First-principles data

According to mBJ, SrPb5Te6 (C2/m, no. 12) has an electron effective mass of 0.20 m₀.

According to RPA@r²SCAN, CdPd2Ag (Fm-3m) has a formation energy of -0.3 eV per atom.

According to r2SCAN, Sn4Ge4SeSTe6 (P-1) (-1.2% biaxial strain in the (001) plane) (remark: doubtful: the gap is so narrow that the bands may be crossed or inverted) has a calculated lowest direct band-gap energy E_dir of 0.118 eV.

At the HSE06 level, MgAgInTe3 (Cm, no. 8) shows a cell volume per atom of 34 Å³ per atom.

According to PBEsol, ScInSe2 (R-3m) has a ρ_calc of 5.441 g/cc, a mean nearest-neighbour distance of 2.815 angstrom, a lattice parameter a of 3.855 angstrom, a lattice parameter c of 22.60 angstrom and a mean bond length between the Sc site and its 6 nearest neighbours of 2.702 angstrom.

According to r2SCAN, Cd3Ag2Zn2P4 (P-3m1, no. 164) has a formation energy of 0.0 eV per atom.

According to HSE06, Ba3CdO4 (Amm2, no. 38) has a cell volume per atom of 20 Å³ per atom.

At the v2-sregTM level, Ag5Al4 (P-1, no. 2) (uniaxial [001] strain of -1.5%) shows a DOS within ~0.2 eV of EF of 0.206 states/eV per atom.

At the PBEsol level, Zn2HfSiO6 (R3, no. 146) shows a calculated band gap of 3.3 eV.

At the HISS level, C2N2O6S2 (C2/c, no. 15) (pressure: 6 GPa) shows a calculated lowest direct band-gap energy E_dir of 6.003 eV.

At the LDA level, BiNbO4 (I41/amd, no. 141) shows a mh* (harmonic average over directions) of 0.647 m₀.

According to LDA, InAlS2 (C2/m, no. 12) has a DOS within ~0.2 eV of EF of 0.066 states/eV per atom.

According to LDA, C7H5P (Pc, no. 7) (fixed C7H5As cell) (remark: doubtful) has a mh* (harmonic average over directions) of 3.874 m₀.

At the PBEsol level, InGaAs2 (R-3m) (+0.75% biaxial strain in the (11-20) plane) shows a cell volume per atom of 21 Å³ per atom.

At the rVV10 level, C10H10Cl2CdN6O2 (P-1, no. 2) (+2.4% (001) biaxial strain, out-of-plane dimension fixed) (remark: doubtful) shows a mh* (harmonic average over directions) of 2.756 m₀.

According to PBEsol, CdMgSSe (R3m, no. 160) has a formation energy of -0.9 eV per atom.

According to vdW-DF2, RuFe3Al4 (P4/mmm, no. 123) has a formation energy of -0.4 eV per atom.

According to AM05, Pb2SeS (P4/mmm) has a cell volume per atom of 27 Å³ per atom.

At the PET-OMat-S (machine-learned potential) level, Cr2CN (Ama2, no. 40) shows a highest Γ-point phonon frequency of the simulation cell of 703.3 1/cm and a relative energy E_rel (reference: P-6m2 ordering) of 4.523 meV per atom.

At the PBEsol level, Ni2AuIn2 (P3m1) shows a cell volume per atom of 17 Å³ per atom.

According to r2SCAN, Mg2ScPd3 (P4/mmm) has a DOS within ~0.2 eV of EF of 0.446 states/eV per atom and an elastic stiffness constant C44 of 48.64 GPa.

According to OFR2, Fe5GaAl2 (P4/mmm, no. 123) has a magnetic moment per atom of 0.8 Bohr magnetons per atom.

At the r²SCAN+rVV10 level, Pt3TeS3Se2 (P3m1) shows a DOS within ~0.2 eV of EF of 0.152 states/eV per atom.

According to LDA, LaFe2Ga (P63/mmc, no. 194) has a DOS within ~0.2 eV of EF of 1.022 states/eV per atom, a degree of spin polarisation around EF of -37.45 % and a maximum site-projected spin moment of 1.636 Bohr magnetons.